Simulation summary

Calculations on the reaction Si-Si + HCl → Si-Cl + H-Si of one molecule with one Si-Si bond in hydrogenated amorphous silicon carbide (SiC:H) with 42% H (modelled as Si40C44H60) (at one 2.39 Å bond picked as typical, with the attacked Si bonded to 2 C and 2 Si, and the leaving Si to 1 H, 2 C and 1 Si at angles of 98°, 116° and 116° to the bond, in the product) with r2SCAN+rVV10 (remark: the glass is a bond-switching model) yield a Si–Si distance between the attacked center and the leaving atom of 3.61 Å, a d(Si–Cl) between the attacked atom and the Cl from the molecule of 2.11 Å, a separation between the incoming molecule's Cl and the transferred H of 2.49 Å and a leaving Si–transferred H separation of 1.47 Å.
Calculations on gaseous ReOBr⁻ (doublet, anion of: bromooxorhenium) with B2GP-PLYP-D3(BJ)//ωB97X-D3(BJ) yield an electronic energy of the S = 3/2 state relative to the S = 1/2 state of 0.36 eV.
With collision-limit rate theory on CCSD(T)//ωB97X-D3(BJ), we obtain for the gas-phase silylation ScBr3 + SiH2Cl2 → Sc(SiHCl2)Br2 + HBr (remark: not checked against measurements; no saddle was found, and the real rate may be far lower) an upper-bound log₁₀[k∞(100 °C)/(cm³ molec⁻¹ s⁻¹)] of -31.2, an upper-bound log₁₀[k∞(200 °C)/(cm³ molec⁻¹ s⁻¹)] of -26.7, an upper-bound log₁₀[k∞(300 °C)/(cm³ molec⁻¹ s⁻¹)] of -23.7 and an upper-bound log₁₀[k∞(400 °C)/(cm³ molec⁻¹ s⁻¹)] of -21.6.
With PW6B95-D3(BJ)//ωB97X-D3(BJ), we obtain for the reactant complex of the gas-phase abstraction Ir(EtCp)(chd) + H → Ir(cyclo[C(CH2CH2)CHCHCHCH])(chd) + H2 (doublet; chd: 1,3-cyclohexadiene) (remark: not checked against measurements) a relative enthalpy ΔH at 298 K (isolated reactants taken as zero) of -2.1 kJ mol⁻¹.
Calculations on an adlayer of Me-amd on Sc/Si-terminated ScSi(010) (axes c < a < b) (1.6 nm² cell, Me-amd: N,N'-dimethylacetamidinate) with RPBE//rev-vdW-DF2 (remark: not checked against measurements; a forced packing, past saturation; the program warned about an electronic state; may be far too high, as forms that rebuild the surface were set aside) yield an adlayer energy of formation normalized per adsorbate, 5.0 adsorbates per nm², reference gases CH₄, NH₃ and H₂ of 6.16 eV.
With r2SCAN on r2SCAN+rVV10 geometries, we obtain for Sn in place of Ti at the 180° domain wall on (100) in tetragonal PbTiO3 (with a and b clamped to SrTiO3, charge 0, defect at (0.5, 0.5, 0.5) of the non-polar parent's cell, one defect per 65 Å² of wall, wall moving held flat) (remark: not checked against measurements) a migration barrier for the domain-wall step through the defect, easier direction of 0.201 eV, a harder-direction activation barrier for a domain-wall step across the defect of 0.201 eV, an overall activation energy for the domain wall to cross the defect, easier direction of 0.449 eV, a highest overall energy barrier for domain-wall motion past the defect in the harder direction of 0.450 eV and a DW migration barrier, defect-free, same wall area of 0.331 eV.
With PBEsol, we obtain for the band of the antisymmetric deformation of CH3 bonded to N (11 modes per cell) at the reacting site after the step Si-H* + Hf(NMe2)4 → Si-Hf(NMe2)3* + HNMe2 on Si₀.₅Ge₀.₅(100)-(2×1) at 1 ML H coverage (one H on each dimer atom) (supercell cross-section 1.2 nm²) (remark: not checked against measurements; one random arrangement of the alloy; the product may have lower forms) an integrated IR absorption intensity per cell, polarised along the surface normal of 24 km/mol.
With r2SCAN, we obtain for amorphous indium gallium zinc oxide (In:Ga:Zn = 2:1:2 in atomic ratio) with interstitial oxygen (at a site where it rests at charge 0 as a peroxide ion, with O bonded to Zn at 2.10 Å, In at 2.20 Å, In at 2.21 Å, and O bonded to In at 2.28 Å, In at 2.41 Å, In at 2.51 Å) (remark: a learned potential made the glass; not checked against measurements, and a related check on crystals missed; the RPA puts such levels lower in energy; one site in one model) a (0/2−) CTL below the CBM of 0.75 eV.
With DD-r2SCAN, we obtain for a V(O) center in hexagonal La₂O₃ (P3̄m1) (on O bonded to 4 La at 2.39 Å on average, magnetization 0 μB per cell at charge +2 and 1 μB per cell at charge +1, not the lowest-energy form at charge +1) a ΔQ (+2/+1) of 3.69 amu^½ Å and a largest atomic displacement between the +2 and +1 charge states of 0.20 Å.
Calculations on a Mo atom (in ClMoO2; bonded to 2 O and Cl, and to 2 O of the surface) of the adsorbed product of the step O-H* + MoO2Cl2 → O-MoO2Cl* + HCl on amorphous HfO₂ with a surface OH density of 6.7 nm⁻² (0.84 nm⁻² coverage) with HSE06 ΔSCF on r2SCAN+rVV10 geometries (remark: its lab check passed, but had no case like this; one small patch, and a learned potential made the glass; its calibration, in a metal, may not carry over; the product may have lower forms; less sure, as electrons probably drifted into a level that the hole pulls down; functionals disagree widely; less sure for a transition metal in a compound) yield a Mo 3d5/2 core-level binding energy (CLBE, from the surface's pre-adsorption vacuum level, aligned to one measured peak) of 237.74 eV.
With PBEsol on HSE06 geometries, we obtain for the In(Si)–Oᵢ complex in Si (charge 0, spin 1/2, about Cs symmetry, nucleus: Si with 4 Si at 2.35 to 2.37 Å, 3.73 Å from the atom with the most spin, mean of 2 alike) a ∫(ρ↑ − ρ↓) dV over the atom's Voronoi cell of 0.030 electrons.
Calculations on an isolated neutral Cr–Xe atom pair (lowest electronic state found, relative to the separated-atom limit) with scalar-relativistic ωB97M-V (remark: not checked against measurements) yield an interatomic potential at 1.3 Å of 54.73 eV, an interatomic potential at 1.4 Å of 37.28 eV, an interatomic potential at 1.5 Å of 25.64 eV, an interatomic potential at 1.6 Å of 17.73 eV, an interatomic potential at 1.8 Å of 8.538 eV and an interatomic potential at 2 Å of 4.103 eV.